Computed values

r2SCAN molecular dynamics predicts that the recoil ejection of W from the surface of O/W(110) at a coverage of 7.1 atoms/nm² (0 K, 0.85 nm² cell, one trajectory: W kicked outward along the normal with 14.09 eV, 10 W-W and 2 W-O bonds to the surface, 1.15 Å below the topmost atom) has a normal kinetic energy of the W atom at 14.88 fs of 12.01 eV, a normal kinetic energy of the W atom at 28.01 fs of 10.12 eV, a normal kinetic energy of the W atom at 45.08 fs of 8.65 eV, a normal kinetic energy of the W atom at 63.06 fs of 6.93 eV, a normal kinetic energy of the W atom at 81.06 fs of 5.28 eV and a normal kinetic energy of the W atom at 105.05 fs of 3.01 eV.